Task: estimate the PBEsol on HSE06 geometries result for a complex of a fluorine dopant on an oxygen site and a niobium dopant on a hafnium site (F<sub>O</sub>–Nb<sub>Hf</sub>) in monoclinic hafnia (P2<sub>1</sub>/c, No. 14) (charge +1, spin 1/2, on the O site with 3 Hf at a mean 2.08 Å, about C1 symmetry, nucleus: Hf with 7 O at 2.04 to 2.28 Å, 3.47 Å from the atom with the most spin) (remark: hardly checked against measurements for such a metal; the isotropic part lacks core polarization).
Answer: ¹⁷⁷Hf isotropic hyperfine parameter a<sub>iso</sub> 9.75 MHz and ¹⁷⁷Hf anisotropic hyperfine parameter b (A∥ = a + 2b) 0.34 MHz